Calculated properties

ZrTiCoSi2 (I-4m2), Mn substituting for Zr, 1 in 5 / r2SCAN / density of states within about 0.4 eV of the Fermi level: 0.557 states/eV per atom / spin polarisation near the Fermi level: 28.52 % / net spin moment of the cell: 11.3 μB / largest spin moment on one atom: 4.107 μB
W3Re (Immm) / r2SCAN / density of states within about 0.2 eV of the Fermi level: 0.581 states/eV per atom / mean Fermi velocity: 6.477 10⁵ m/s
Sc2In2AlGaN6 (Cm) / MACE-MPA-0 (machine-learned potential) / shear modulus (Hill average): 52.41 GPa / Young's modulus (Hill average): 138.5 GPa / highest zone-centre vibration of the computed cell: 646.0 cm⁻¹ / energy of mixing from ScInAlN3 and ScInGaN3 in the Cm structure: 1.013 meV/atom
α-tungstia(100) slab (P4/ncc), film 5.2 angstroms in thickness / r2SCAN / ionization potential: 8.70 eV
orthorhombic platinum monosilicide(001) slab, film 5.9 angstroms in thickness / PBE / density of states within about 0.2 eV of the Fermi level: 0.518 states/eV per atom
Li4Mg3Cd (R-3m), Zn substituting for Mg (8-fold site), 1 in 12 / MACE-MPA-0 (machine-learned potential) / substitution energy: -0.15 eV
VCoSi (F-43m), Ga-for-Si substitution, 1 in every 8 substituted / PBE / lattice constant a: 5.446 Å / mean distance from the doped site to its 4 nearest neighbours: 2.409 Å / change in volume per atom: 0.968 %
ceria (ceric oxide), neutral Ce vacancy, Ce-rich case, periodic cell with 24 atoms / PBE / formation energy: 16.55 eV